Compound  Space group  Case  Theory  Remark  V/N [Å^3/atom]
GaCuC4N4  #215  +1.5% uniaxial strain along [111]  PET-OMat-S (machine-learned potential)  -  20.2
TaLiNa2S4  #111  -1% uniaxial strain along [100]  PET-OMat-S+D3(BJ) (machine-learned potential)  -  33.7
LiAsF6  #12  -  PBEsol  -  12.7
FeMn2CrZr2  #12  -  SOGGA  doubtful  14.0
Sn2ReTiS8  #12  -  HSE06  -  22.1
Al3ZnTi2  #65  -  LDA  -  14.8
TaAsO5  #129  -  optPBE-vdW  -  13.2
AlSiCN  #156  -2.4% biaxial strain in the (0001) plane  PBEsol  -  10.0